Simulation summary

formula  system  theory  remark  vacuum work function [eV]
FeCoTe2  sheet, +2.25% biaxial strain in its plane  DFT-PBEsol  doubtful  4.01
ReSSe  two-dimensional crystal  r2SCAN+SOC  -  4.57
HfMoS4  two-dimensional crystal, +1.5% in-plane biaxial strain  DFT-PBEsol  -  6.20
ZrSnSe4  two-dimensional crystal, -0.75% in-plane biaxial strain  DFT-PBEsol  -  5.90
NbMoSe2Te2  two-dimensional crystal, -3% in-plane biaxial strain  r2SCAN+rVV10  doubtful  5.12
TiMo2S6  two-dimensional crystal  DFT-PBEsol  -  5.74
GeSe2  two-dimensional crystal  PBE+SOC  -  5.48
MnFeSSe  two-dimensional crystal, uniaxially strained in-plane by +2.4%, normal to a shortest lattice vector, remaining dimensions unchanged  DFT-PBEsol  doubtful  4.56
WReS4  two-dimensional crystal  DFT (LDA)  -  4.57
MnCuSSe  sheet  DFT (LDA)  not the ground state; doubtful  5.05
NbZrS2Te2  two-dimensional crystal, -2.4% in-plane biaxial strain  r2SCAN+rVV10  -  4.83
TiSSe  sheet  DFT-PBEsol  -  5.52
TaMoS4  two-dimensional crystal, -1.6% in-plane biaxial strain  WC  -  6.00
WMo2SnTe8  sheet, +2.25% uniaxial strain in its plane, at right angles to a shortest lattice vector  DFT (LDA)  doubtful  4.83
TaWS2Se2  two-dimensional crystal, +1.5% in-plane biaxial strain  DFT-PBEsol  doubtful  5.79
HfSeTe  two-dimensional crystal  DFT-PBE  -  4.75